Computed values

Formula, Space group, System, Functional, Result
In2SeS, R3m, "sheet, 2 layers", PBE+D3(BJ), mean distance to the nearest neighbour 2.599 Å; height between the outermost atoms 13.47 Å; mean spacing of the layers 8.187 Å
cubic ZrAgCu4, "F-43m, cubic", "neutral copper on the zirconium site, 24-atom supercell, referenced to the pure elements", PET-OMat-S (machine-learned potential), formation energy 2.04 eV